| Crystal | Space group | Case | measured | Functional | Remark | Result |
|---|---|---|---|---|---|---|
| Al₄RhNi | No. 97 | - | - | GGA-PBEsol | - | energy of formation -0.6 eV per atom |
| Y₂InSe | No. 166 | - | - | r²SCAN | - | energy of formation -1.3 eV per atom |
| ordered BeCdSe₀.₅S₁.₅ | No. 6 | - | - | WC | - | theoretical smallest direct gap 1.916 eV |
| BaZnGe | No. 194 | - | - | HSEsol | - | density of states within about 0.2 eV of the Fermi level 0.134 states/eV per atom |
| LaAuOS | No. 129 | - | - | GW (G0W0 from HSE06) | - | theoretical smallest direct gap 1.459 eV |
| Ca2InGaN2 | P4mm | at 3 GPa | - | vdW-DF3-opt1 | - | volume 16 Å³ per atom |
| LiCuGa₂Se₄ | No. 121 | +0.5% uniaxial strain along [100] | - | PET-OMAD-S (machine-learned potential) | without LO-TO splitting | top optical phonon 385 cm⁻¹ |
| ordered Hg₀.₂Zn₀.₈S₀.₈Se₀.₂ | No. 160 | - | - | r²SCAN | - | lowest optical phonon at the zone centre (negative if imaginary) 21.88 cm⁻¹ |
| IrAg₂In₃ | No. 10 | - | - | HSE | - | density of states within about 0.2 eV of the Fermi level 0.306 states/eV per atom |
| Zn₂CdSe₂Te | No. 36 | - | - | PET-MAD-S 1.6 (machine-learned potential) | - | volume 26 Å³ per atom |
| BaCd₂O₃ | No. 164 | - | - | optPBE-vdW | - | shear modulus (Hill average) 29.71 GPa; Young's modulus (Hill average) 80.98 GPa; elastic constant C11 140.2 GPa; elastic constant C12 86.91 GPa; elastic constant C13 70.50 GPa |
| zirconium disulfide | No. 166 | -1% biaxial strain in the (0001) plane | - | GW (G0W0 from r2SCAN) | - | theoretical smallest direct gap 2.620 eV |
| ordered Ba₀.₅Sr₀.₅WO₄ | No. 119 | - | - | DSH | - | theoretical smallest direct gap 8.415 eV |
| MgBeSe2 | I-42d | - | - | GGA-PBEsol | - | volume 21 Å³ per atom |
| Ba2SiTe4 | P21/m | - | - | HSE | - | volume 38 Å³ per atom |
| ZrVSb | I4/mmm | - | - | SevenNet-l3i5 (machine-learned potential) | - | lowest optical phonon at the zone centre (negative if imaginary) 96.30 cm⁻¹ |
| W3Ti | Pm-3n | - | - | HSE | doubtful: it includes the strain energy of another functional's geometry | energy of formation 0.1 eV per atom |
| Sc₄AsSb₂Bi | No. 10 | -3.6% biaxial strain in the (001) plane, other dimensions held | - | r2SCAN+rVV10+SOC | - | density of states within about 0.2 eV of the Fermi level 0.162 states/eV per atom |
| InZn | No. 227 | - | - | LDA | - | energy of formation 0.2 eV per atom |
| KBaSb | P63/mmc | - | - | r²SCAN | - | density 4.220 g/cm³; mean distance to the nearest neighbour 3.563 Å; lattice constant a 6.031 Å; lattice constant c 7.449 Å; mean distance from the Ba site to its 11 nearest neighbours 3.781 Å |
| ordered Mg₀.₇₅Zn₀.₂₅O | No. 47 | at 8 GPa | - | GGA-PBEsol | - | volume 9 Å³ per atom |
| ZrNbAs | No. 139 | +0.8% biaxial strain in the (001) plane | - | GGA-PBEsol | without LO-TO splitting | top optical phonon 276 cm⁻¹ |
| beta-sodium thioantimonate | - | - | - | GGA-PBEsol | - | energy of formation -0.8 eV per atom |
| NbVO₅ | No. 31 | +2.4% biaxial strain in the (001) plane | - | GGA-PBEsol | - | energy relative to the unstrained cell 7.412 meV/atom; mean in-plane stress, positive in tension 3.602 GPa |
| α-bismuth oxide | No. 14 | at 15 GPa | Bi2O3 (P21/c) at ambient pressure: band gap 2.9 eV | DD-RSH-CAM | - | theoretical band gap 3.1 eV |
| CsH₂I | No. 59 | +0.8% biaxial strain in the (001) plane | - | PET-OMAD-S (machine-learned potential) | - | energy relative to the unstrained cell 0.218 meV/atom; mean in-plane stress, positive in tension 0.145 GPa |
| MnSeF | No. 156 | +2.25% shear strain between [11-20] and [1-100] | - | rVV10 | without LO-TO splitting | top optical phonon 297 cm⁻¹ |
| PdRh3 | P-6m2 | - | - | r²SCAN | - | resistivity from phonons at 300 K (in the basal plane) 17.16 μΩ cm; resistivity from phonons at 300 K (along c) 15.46 μΩ cm; electron-phonon coupling constant λ 0.608; electrons' mean free path at 300 K 3.246 nm |
| scheelite hafnium germanate | - | +2.4% uniaxial strain along [100], other dimensions held | - | r²SCAN | - | uniaxial stress, positive in tension 10.11 GPa |
| tin carbide | No. 156 | +1.6% biaxial strain in the (0001) plane | - | r²SCAN | doubtful | mean electronic relative permittivity 9.782; long-wavelength refractive index (mean over directions) 3.128 |
| ordered Ti₀.₇₅Zr₀.₂₅ | No. 187 | on the lattice of Sc3Zr | unstrained Ti0.75Zr0.25 (alloy, α (hcp), P63/mmc): band gap 0 eV (a metal, no gap) | HSE | - | theoretical band gap 0.0 eV |
| CuAgCdSiS₂Te₂ | No. 5 | - | - | r²SCAN | - | lattice constant a 8.299 Å; lattice constant b 11.28 Å; lattice constant c 5.845 Å; density 5.267 g/cm³; mean distance to the nearest neighbour 2.384 Å; β of the conventional cell 133.3 ° |